Simulation summary

Compound & Symmetry & System & Theory & Remark & Surface formation energy [J/m²] \\
\hline
ilmenite-type ZnSnO3 & R-3 & (10-11) surface, 8.9 Å film & DFT (PBE) & - & 1.46 \\
Fe3Co2Ni & P4/mmm & (110) surface, 4.1 Å film & DFT (PBEsol) & doubtful: it includes the strain energy of another functional's geometry & 2.63 \\